Compound & Symmetry & Case & Functional & Remark & Isotropic ²⁷Al hyperfine coupling a [MHz] & Axial ²⁷Al hyperfine coupling b (A∥ = a + 2b) [MHz] \\
\hline
wurtzite AlN & P63mc & Ti on Al's site next to Y on Al's site, charge -1, spin 1, about Cs symmetry, nucleus: Al with 4 N at 1.84 to 1.90 Å, 3.15 Å from the atom with the most spin, mean of 2 alike & DFT-HSE06 & the isotropic part lacks core polarization & 5.92 & 0.61 \\